First-principles data

amorphous-phase Ga2O3, Ga atom (bonded to 6 O; to 5 O without the defect; 3.98 Å from the defect) at an O vacancy (charge +2; the missing O was bonded to 3 Ga; nearest metals Ga at 2.1 Å, Ga at 2.4 Å, Ga at 3.0 Å, Ga at 3.2 Å and Ga at 3.5 Å) by r2SCAN (remark: not checked against measurements; a learned potential made the glass; the structure isn't a minimum in HSE06; includes a lasting rearrangement of the glass; without the cell's charged background, about 0.2 eV higher per unit of positive charge; with the core hole its sign may differ) => initial-state Ga 1s binding-energy shift (relative to its element's mean in the defect-free film) 0.17 eV, initial-state Ga 1s binding-energy shift (relative to the same atom without the defect) 0.28 eV
Ga-Zn-O in the amorphous phase (Ga:Zn at. ratio 1:5), Ga atom (bonded to 4 O; 3.03 Å from the defect) at an O vacancy holding one H (charge +1; as H on metal; the missing O was bonded to 2 Ga and 1 Zn; nearest metals Ga at 1.7 Å, Zn at 1.8 Å, Ga at 3.0 Å, Zn at 3.5 Å and Zn at 3.5 Å) by r2SCAN (remark: not checked against measurements; a learned potential made the glass; includes a lasting rearrangement of the glass; without the cell's charged background, about 0.2 eV higher per unit of positive charge; with the core hole its sign may differ) => initial-state Ga 1s binding-energy shift (relative to its element's mean in the defect-free film) -0.04 eV, initial-state Ga 1s binding-energy shift (relative to the same atom without the defect) -0.07 eV
a-InGaZnO4 (cooling rate 3 K/ps), Ga atom (bonded to 4 O; 3.93 Å from the defect) at an O vacancy holding one H (charge -1; as H on metal; the missing O was bonded to 1 In and 2 Ga; nearest metals Ga at 1.6 Å, In at 1.6 Å, Ga at 2.2 Å, In at 3.1 Å and Ga at 3.6 Å) by r2SCAN (remark: not checked against measurements; a learned potential made the glass; metals trap two of the electrons, and in HSE06 such forms are almost never as stable as charge +1; without the cell's charged background, about 0.2 eV higher per unit of positive charge; with the core hole its sign may differ) => initial-state Ga 1s binding-energy shift (relative to its element's mean in the defect-free film) 0.12 eV, initial-state Ga 1s binding-energy shift (relative to the same atom without the defect) -0.17 eV
amorphous InGaZnO_x (In/Ga/Zn molar ratio 1/1/4), Ga atom (bonded to 5 O; 3.99 Å from the defect) at an O vacancy holding two H (charge 0; as two H on metals; the missing O was bonded to 1 Ga and 2 Zn; nearest metals Zn at 1.8 Å, Zn at 1.9 Å, Ga at 2.4 Å, Zn at 3.3 Å and Ga at 3.3 Å) by r2SCAN (remark: not checked against measurements; a learned potential made the glass; with the core hole its sign may differ) => initial-state Ga 1s binding-energy shift (relative to its element's mean in the defect-free film) -0.38 eV, initial-state Ga 1s binding-energy shift (relative to the same atom without the defect) -0.05 eV
amorphous InGaZnO_x (In/Ga/Zn molar ratio 4/2/3), Ga atom (bonded to 5 O; to 4 O without the defect; 3.45 Å from the defect) at an O vacancy holding one H (charge +1; as H on metal; the missing O was bonded to 2 In and 1 Zn; nearest metals In at 2.0 Å, Zn at 2.1 Å, In at 2.1 Å, Ga at 3.5 Å and In at 3.5 Å) by r2SCAN (remark: not checked against measurements; a learned potential made the glass; without the cell's charged background, about 0.2 eV higher per unit of positive charge; with the core hole its sign may differ) => initial-state Ga 1s binding-energy shift (relative to its element's mean in the defect-free film) 0.03 eV, initial-state Ga 1s binding-energy shift (relative to the same atom without the defect) 0.00 eV
amorphous InGaZnO_x (In/Ga/Zn molar ratio 1/4/1), Ga atom (bonded to 4 O; 3.23 Å from the defect) at interstitial H (charge -1; as H on metal; nearest metals Ga at 1.6 Å, Ga at 2.9 Å, Ga at 3.1 Å, In at 3.2 Å and In at 3.2 Å) by r2SCAN (remark: not checked against measurements; a learned potential made the glass; usually not the lowest form at this charge; includes a lasting rearrangement of the glass; without the cell's charged background, about 0.2 eV higher per unit of positive charge; with the core hole its sign may differ) => initial-state Ga 1s binding-energy shift (relative to its element's mean in the defect-free film) -0.08 eV, initial-state Ga 1s binding-energy shift (relative to the same atom without the defect) -0.20 eV
Ga-Zn-O in the amorphous phase (Ga:Zn at. ratio 1:1), Ga atom (bonded to 4 O; 3.63 Å from the defect) at interstitial H (charge -1; as H on metal; nearest metals Zn at 1.6 Å, Zn at 1.9 Å, Ga at 2.2 Å, Ga at 3.0 Å and Ga at 3.1 Å) by r2SCAN (remark: not checked against measurements; a learned potential made the glass; usually not the lowest form at this charge; without the cell's charged background, about 0.2 eV higher per unit of positive charge; with the core hole its sign may differ) => initial-state Ga 1s binding-energy shift (relative to its element's mean in the defect-free film) 0.04 eV, initial-state Ga 1s binding-energy shift (relative to the same atom without the defect) -0.03 eV
amorphous In-Ga-Zn oxide (In:Ga:Zn = 2:2:1), Ga atom (bonded to 5 O; 3.87 Å from the defect) at interstitial H (charge -1; as H on metal; nearest metals Zn at 1.6 Å, In at 1.9 Å, In at 3.0 Å, Zn at 3.3 Å and Zn at 3.3 Å) by r2SCAN (remark: not checked against measurements; a learned potential made the glass; usually not the lowest form at this charge; includes a lasting rearrangement of the glass; without the cell's charged background, about 0.2 eV higher per unit of positive charge; with the core hole its sign may differ) => initial-state Ga 1s binding-energy shift (relative to its element's mean in the defect-free film) -0.49 eV, initial-state Ga 1s binding-energy shift (relative to the same atom without the defect) -0.13 eV
amorphous InGaZnO_x (In/Ga/Zn molar ratio 1/3/2), Ga atom (with a share of the trapped electrons; neighbours O at 1.89, 1.90 and 1.99 Å; nearest metal Ga at 2.45 Å; 3.46 Å from the defect) at interstitial H (charge -1; as a hydroxyl; nearest metals Ga at 2.4 Å, Zn at 2.7 Å, Ga at 2.9 Å, In at 3.1 Å and In at 3.2 Å) by r2SCAN (remark: not checked against measurements; a learned potential made the glass; metals trap two of the electrons, and in HSE06 such forms are almost never as stable as charge +1; includes a lasting rearrangement of the glass; without the cell's charged background, about 0.2 eV higher per unit of positive charge; with the core hole its sign may differ) => initial-state Ga 1s binding-energy shift (relative to its element's mean in the defect-free film) 0.26 eV, initial-state Ga 1s binding-energy shift (relative to the same atom without the defect) 0.07 eV
amorphous InGaZnO_x (In/Ga/Zn molar ratio 1/1/2), Ga atom (bonded to 4 O; 3.58 Å from the defect) at an O vacancy (charge 0; the missing O was bonded to 1 In and 3 Zn; nearest metals In at 1.6 Å, Zn at 1.8 Å, Zn at 2.3 Å, Zn at 2.4 Å and Ga at 3.6 Å) by r2SCAN (remark: not checked against measurements; a learned potential made the glass; with the core hole its sign may differ) => initial-state Ga 1s binding-energy shift (relative to its element's mean in the defect-free film) -0.04 eV, initial-state Ga 1s binding-energy shift (relative to the same atom without the defect) 0.17 eV
amorphous InGaZnO_x (In/Ga/Zn molar ratio 2/3/1), Ga atom (bonded to 5 O; 2.78 Å from the defect) at interstitial H (charge +1; as a hydroxyl; nearest metals Ga at 2.4 Å, Ga at 2.5 Å, Ga at 2.8 Å, Ga at 2.8 Å and In at 3.2 Å) by r2SCAN (remark: not checked against measurements; a learned potential made the glass; without the cell's charged background, about 0.2 eV higher per unit of positive charge; with the core hole its sign may differ) => initial-state Ga 1s binding-energy shift (relative to its element's mean in the defect-free film) 0.15 eV, initial-state Ga 1s binding-energy shift (relative to the same atom without the defect) 0.17 eV
amorphous InGaZnO_x (In/Ga/Zn molar ratio 1/2/1), Ga atom (with a share of the trapped electrons; neighbours O at 1.84, 1.86 and 1.89 Å; nearest metal In at 2.67 Å; 4.7 Å from the defect) at interstitial H (charge -1; as a hydroxyl; nearest metals Ga at 2.4 Å, In at 2.5 Å, Ga at 3.0 Å, In at 3.3 Å and Ga at 3.3 Å) by r2SCAN (remark: not checked against measurements; a learned potential made the glass; metals trap two of the electrons, and in HSE06 such forms are almost never as stable as charge +1; includes a lasting rearrangement of the glass; without the cell's charged background, about 0.2 eV higher per unit of positive charge; with the core hole its sign may differ) => initial-state Ga 1s binding-energy shift (relative to its element's mean in the defect-free film) 0.27 eV, initial-state Ga 1s binding-energy shift (relative to the same atom without the defect) 0.33 eV
amorphous InGaZnO_x (In/Ga/Zn molar ratio 2/1/1), Ga atom (bonded to 5 O; to 6 O without the defect; 4.00 Å from the defect) at an O vacancy holding one H (charge -1; as H on metal; the missing O was bonded to 4 In; nearest metals In at 1.9 Å, In at 2.4 Å, In at 2.7 Å, In at 2.9 Å and In at 3.5 Å) by r2SCAN (remark: not checked against measurements; a learned potential made the glass; it may ionize in a larger cell; metals trap two of the electrons, and in HSE06 such forms are almost never as stable as charge +1; without the cell's charged background, about 0.2 eV higher per unit of positive charge; with the core hole its sign may differ) => initial-state Ga 1s binding-energy shift (relative to its element's mean in the defect-free film) 0.17 eV, initial-state Ga 1s binding-energy shift (relative to the same atom without the defect) 0.30 eV
Ga-Zn-O in the amorphous phase (Ga:Zn at. ratio 2:1), Ga atom (bonded to 4 O; 3.76 Å from the defect) at an O vacancy holding one H (charge -1; as H on metal; the missing O was bonded to 2 Ga and 1 Zn; nearest metals Ga at 1.3 Å, Ga at 2.0 Å, Zn at 2.1 Å, Ga at 3.1 Å and Ga at 3.3 Å) by r2SCAN (remark: not checked against measurements; a learned potential made the glass; metals trap two of the electrons, and in HSE06 such forms are almost never as stable as charge +1; without the cell's charged background, about 0.2 eV higher per unit of positive charge; with the core hole its sign may differ) => initial-state Ga 1s binding-energy shift (relative to its element's mean in the defect-free film) 0.02 eV, initial-state Ga 1s binding-energy shift (relative to the same atom without the defect) 0.24 eV
amorphous InGaZnO_x (In/Ga/Zn molar ratio 1/3/6), Ga atom (neighbours O at 1.85, 1.88 and 1.92 Å; H at 1.56 Å; nearest metal Zn at 2.88 Å; 1.56 Å from the defect) at interstitial H (charge -1; as H on metal; nearest metals Ga at 1.6 Å, Zn at 2.1 Å, In at 2.7 Å, Zn at 3.2 Å and Ga at 3.3 Å) by r2SCAN (remark: not checked against measurements; a learned potential made the glass; usually not the lowest form at this charge; includes a lasting rearrangement of the glass; without the cell's charged background, about 0.2 eV higher per unit of positive charge; with the core hole its sign may differ) => initial-state Ga 1s binding-energy shift (relative to its element's mean in the defect-free film) 0.27 eV, initial-state Ga 1s binding-energy shift (relative to the same atom without the defect) -0.04 eV
amorphous InGaZnO_x (In/Ga/Zn molar ratio 3/1/1), Ga atom (bonded to 4 O; 3.84 Å from the defect) at interstitial H (charge -1; as H on metal; nearest metals In at 1.8 Å, In at 2.2 Å, Ga at 2.6 Å, In at 2.8 Å and In at 3.4 Å) by r2SCAN (remark: not checked against measurements; a learned potential made the glass; usually not the lowest form at this charge; includes a lasting rearrangement of the glass; without the cell's charged background, about 0.2 eV higher per unit of positive charge; with the core hole its sign may differ) => initial-state Ga 1s binding-energy shift (relative to its element's mean in the defect-free film) 0.36 eV, initial-state Ga 1s binding-energy shift (relative to the same atom without the defect) 0.03 eV